SG4 predicts that ZrAuInTe3 in Cmcm, no. 63 (remark: doubtful: it includes the strain energy of another functional's geometry) has a heat of formation of -0.47 eV atom⁻¹.
PET-OMAD-S (machine-learned potential) predicts that Ti3ScAsP in Amm2, no. 38 has a heat of formation of -1.06 eV atom⁻¹.
DFT (PBEsol) predicts that Sn2In2AgCuSe8 in Imm2, no. 44 has a heat of formation of -0.37 eV atom⁻¹.
RPA@PBEsol predicts that V3TiN4 in Pm-3m, no. 221 (remark: doubtful: it includes the strain energy of another functional's geometry) has a heat of formation of -1.19 eV atom⁻¹.
MACE-MPA-0 (machine-learned potential) predicts that AgPd8Fe2 in C2/m, no. 12 has a heat of formation of -0.07 eV atom⁻¹.
MACE-MPA-0 (machine-learned potential) gives GaAgCa2N in P21/m, no. 11 a heat of formation of -0.57 eV atom⁻¹.
DFT (r2SCAN) gives Sn4Ti6Zr in R-3m, no. 166 a heat of formation of -0.44 eV atom⁻¹.
DFT (r2SCAN) gives AlScTe3 in R-3, no. 148 a heat of formation of -0.89 eV atom⁻¹.